Calculated properties

crystal & system & method & remark & s-electron gain inside the atomic sphere vs. the same atom with no defect \\
\hline
amorphous-phase InGaZnO$_{4}$ & In atom (with a share of the trapped electrons; neighbours O at 2.06, 2.10, 2.20 and 2.35 Å; nearest metal Ga at 2.63 Å; 2.16 Å from the defect) at an O vacancy (charge 0; the missing O was bonded to 1 In and 2 Ga; nearest metals Ga at 1.9 Å, In at 2.2 Å, Ga at 3.0 Å, In at 3.0 Å and Zn at 3.5 Å) & r²SCAN & a learned potential made the glass; includes a lasting rearrangement of the glass & 0.12 \\